Computed values

[LDA] Zr3Ti3Al2Si (P-62m), on the lattice of Zr3Ti3Sn2Si: density of states N(E) averaged over approximately EF ± 0.2 eV = 1.231 states/eV per atom
[PBEsol] CsRbK2Se2 (P4mm): calculated E_gap = 1.90 eV
[r2SCAN+D3(BJ)-ATM] potassium metaniobate (Amm2), strained +3.38% in shear between [001] and [100]: lowest zone-centre optic mode frequency (negative when imaginary) = 157.3 cm⁻¹, mean clamped-ion dielectric constant = 4.892, static refractive index n(0) averaged over directions = 2.212; vs experiment: unstrained KNbO3 (Amm2): electronic permittivity 4.69, refractive index 2.3
[PBEsol+DMFT] K₂AgRhH₆ (P3̄m1): calculated E_gap = 2.13 eV
[MGGAC] Si₃C₂ (Cm): calculated E_gap = 0.00 eV
[HSEsol] VO (P4/nmm), +2.25% shear strain between [100] and [001] (remark: without LO-TO splitting): ω_max(Γ) = 540 cm⁻¹
[HISS] Y₄BNS₂ (P2/m): calculated E_gap = 0.00 eV
[mBEEF] Hf3ZrC2N2 (Cmmm) (remark: doubtful: it includes the strain energy of another functional's geometry): ΔEf = -1.51 eV per atom
[PET-OMat-S+D3(BJ) (machine-learned potential)] AgSnSb (F4̄3m), [001] axis strained uniaxially by +0.75% (remark: without LO-TO splitting): ω_max(Γ) = 116 cm⁻¹
[PBEsol] AgZn2GaS4 (I-42m): ΔEf = -0.66 eV per atom
[rev-vdW-DF2] ε-indium(II) selenide, -1.2% biaxial strain parallel to (0001) (remark: doubtful: two programs disagree under rev-vdW-DF2): κL,c(300 K) = 1.380 W/(m·K); vs experiment: unstrained InSe (γ, R3m): thermal conductivity 0.76 W/(m K) (along c)
[M05] InAl₂PAs₂ (I4̄m2), [110] axis strained uniaxially by -2%: calculated E_gap = 2.86 eV
[HSE06] SnGe₈Si₃ (Pmm2): ΔEf = 0.04 eV per atom
[PBEsol] CdGeSe2 (P4/mmm): C33 = 146.3 GPa, C44 = 24.89 GPa, νH = 0.281, polycrystalline longitudinal sound velocity = 4.230 km/s, polycrystalline shear wave velocity = 2.334 km/s, Debye temperature (elastic) = 276.9 K
[HSE06] ordered Sr₀.₅Ca₀.₅AgZnSi₂ (C222): lowest zone-centre optic mode frequency (negative when imaginary) = 79.13 cm⁻¹
[r2SCAN+rVV10] NbPt₂S₆ (C2/m) (remark: without LO-TO splitting): ω_max(Γ) = 357 cm⁻¹
[MACE-MPA-0 (machine-learned potential)] PSN (P4/mmm) (remark: without LO-TO splitting): ω_max(Γ) = 715 cm⁻¹
[r2SCAN] ordered Ga₀.₅Al₀.₅N (R3̄m), [112̄0] axis strained uniaxially by +0.8%: lowest zone-centre optic mode frequency (negative when imaginary) = 187.1 cm⁻¹, average lattice thermal conductivity at room temperature = 19.13 W/(m·K), 300 K lattice thermal conductivity (LTC) transverse to the c axis = 18.94 W/(m·K), κL,c(300 K) = 19.50 W/(m·K), mean phonon thermal conductivity κph at room temperature, excluding phonon-isotope scattering = 19.27 W/(m·K)
[PBEsol] Ni2ZrTiO6 (R3): magnetization M = 0.40 Bohr magnetons per atom
[EV93] ZnAl2O4 (Imma): calculated smallest valence-to-conduction band gap at the same k-point = 3.670 eV
[HISS+SOC] Rb2InLaI6 (R3), at 1 GPa: calculated E_gap = 3.27 eV
[HSE06] L12 triiron aluminide (Pm3̄m): density of states N(E) averaged over approximately EF ± 0.4 eV = 0.459 states/eV per atom, spin polarisation near the Fermi level = -41.65 %, maximum site-projected spin moment = 3.000 Bohr magnetons; vs experiment: Fe3Al (phase not stated): ordered moment 1.46 μB (for Fe, Fe_A site, simple-cubic sublattice, neutron diffraction)
[HSEsol] nickel disilicide (Fm3̄m): density of states N(E) averaged over approximately EF ± 0.4 eV = 0.232 states/eV per atom
[r2SCAN] RuTi (R3̄m): Debye temperature (elastic) = 503.3 K